Calculated properties

formula	space group	system	theory	remark	result	expt.
ordered AlSb0.625As0.375	R3	-	PET-OMAD-S+D3(BJ) (machine-learned potential)	-	volume 23.3 Å³ per atom	-
Te2AsPSe	C2/m	-	rVV10	-	volume 26.8 Å³ per atom	-
ordered Mg0.5Cd0.5Sc4Zr	I4/mmm	-	HSE06	-	density of states within about 0.4 eV of the Fermi level 1.034 states/eV per atom	-
NiAu4Ag	P4/mmm	shear strain of +1.5% between the [100] and [001] directions	r2SCAN	without LO-TO splitting	highest zone-center phonon frequency 211 cm⁻¹	-
CaMgScWO6	Cm	-	SevenNet-l3i5 (machine-learned potential)	-	shear modulus (Hill average) 65.79 GPa; Young's modulus (Hill average) 172.4 GPa; highest zone-centre vibration of the computed cell 816.6 cm⁻¹; energy of mixing from Ca2ScWO6 and Mg2ScWO6 in the C2/m structure 12.17 meV/atom; Poisson's ratio (Hill average) 0.310; longitudinal speed of sound in a polycrystal 6.683 km/s	-
Sc6CuAuIn4	I4/mmm	-3% (001) biaxial strain	r2SCAN	-	lowest optical phonon at the zone centre (negative if imaginary) 32.83 cm⁻¹	-
Pt2Rh3Au4	Fmm2	-	BEEF-vdW	-	net magnetic moment 0.33 μB per atom	-
indium sulfide	R-3	-	HSE12+SOC	-	calculated smallest direct gap 1.834 eV	In2S3 (β, tetragonal, spinel type, I41/amd): smallest direct gap 2.03 eV
Au2In2Sb	P-3m1	uniaxial strain ε = -4.5% along [11-20]	HSE06	-	volume 24.1 Å³ per atom	-
Ti3Pt3Ge2Sn	I-4m2	-	PBEsol	doubtful	mean electronic relative permittivity 19.66; long-wavelength refractive index (mean over directions) 4.433	-
KLa2RuO6	C2/m	-	HSEsol	not the ground state	lowest optical phonon at the zone centre (negative if imaginary) 59.58 cm⁻¹	-
Zr6AgP2	P-62m	-	PET-OMat-S (machine-learned potential)	-	lowest optical phonon at the zone centre (negative if imaginary) 79.73 cm⁻¹	-
Hf2ZrTiO8	Cmm2	-	DD-RSH-CAM	-	calculated band gap 5.59 eV	-
titanium disulfide	P6_3mc	+0.8% (0001) biaxial strain	rVV10	doubtful: the gap is so narrow that the bands may be crossed or inverted	calculated smallest direct gap 0.429 eV	-
ordered LaCoGe0.5Si0.5	P4mm	-	HSE06	doubtful: it relaxed to a cell whose proportions differ from the given one's by over 8%	lowest optical phonon at the zone centre (negative if imaginary) 104.2 cm⁻¹	-
Ta2Zr2VN5	P-6m2	-	r2SCAN	-	volume 10.9 Å³ per atom	-